We ran r2SCAN with semicore states on a Zn atom (bonded to 4 O at 1.94 to 2.12 Å) in In-Ga-Zn oxide (amorphous, 2:3:1 metal atomic ratio) (defect-free, quenched sample 6) (remark: such values missed their lab check; a learned potential made the glass) and found that its zinc-67 quadrupolar coupling C_Q is 24.2 MHz.
When a vacancy of O next to a vacancy of Si in ZrSiO4 (I41/amd) (charge -1, spin 1/2, about C1 symmetry, nucleus: Zr with 8 O at 2.07 to 2.28 Å, 2.07 Å from the atom with the most spin) is calculated with HSE06 (remark: this charge is never the stable one), the f-electron spin density integrated over the atomic PAW sphere is 0.001 electrons.
We ran DD-PBE0 on r2SCAN geometries on Mn interstitial in a-Al2O3 (mean over cells' lowest sites) (remark: not checked against measurements; a learned potential made the glass; an electronic state is unsure; this method may prefer other sites) and found that its (+2/0) transition level above the valence band is 5.69 eV.
We ran r2SCAN+rVV10 on perovskite CaTiO3 with 4 Ca replaced by Pb in a supercell of 8 formula units (one quasi-random cell, stress-free, space group P42mc) (remark: not checked against measurements; functionals give different forms of the perovskite cell; one mode may be slightly unstable) and found that its effective co-ordination number of lead is 7, its largest lead shift from the ideal position is 0.48 angstrom, its average Ti bond length is 1.901 angstrom, its shortest Ti–ligand distance is 1.772 angstrom, its effective co-ordination number of titanium is 4.8 and its largest titanium shift from the ideal position is 0.36 angstrom.